{"formula": "wurtzite AlN", "sg": "No. 186", "case": "vacancy–boron defect pair (V_Al–B_Al), charge 0, spin 3/2, about C1 symmetry, nucleus: Al with 4 N at 1.86 to 1.93 Å, 3.57 Å from the atom with the most spin", "xc": "r2SCAN on HSE06 geometries", "remark": "the isotropic part lacks core polarization", "isotropic ²⁷Al HFCC [MHz]": -8.78, "²⁷Al dipolar hyperfine coupling b (A_∥ = a_iso + 2b) [MHz]": 0.31}
{"formula": "sapphire (Al2O3)", "case": "carbon on the aluminum site, charge +2, spin 1/2, about C1 symmetry, nucleus: Al with 6 O at 1.83 to 1.97 Å, 1.86 Å from the atom with the most spin", "xc": "DD-PBE0 on HSE06 geometries", "remark": "the isotropic part lacks core polarization", "isotropic ²⁷Al HFCC [MHz]": -26.6, "²⁷Al dipolar hyperfine coupling b (A_∥ = a_iso + 2b) [MHz]": 1.25}